compound  space group  case  theory  remark  result
Mg₃IrCu  Cmcm, no. 63  (001)-oriented surface, d_slab = 8.9 Å  r²SCAN+SOC  doubtful: it includes the strain energy of another functional's geometry  E_surf 1.20 J m⁻²
Li3TaSSe3  R3m  -  r2SCAN meta-GGA  -  lattice parameter a 8.672 angstrom; cell parameter along the c axis 11.06 angstrom
TiRuSi  Pnma, no. 62  Sb-on-Si substitution (SbSi), 25% Sb-doped  r2SCAN meta-GGA  -  mean density of states in a window of roughly ±0.4 eV centred on EF 0.531 states/eV per atom
Pt₂Si (diplatinum silicide)  P31m, no. 157  -  r2SCAN meta-GGA  -  mean density of states in a window of roughly ±0.4 eV centred on EF 0.178 states/eV per atom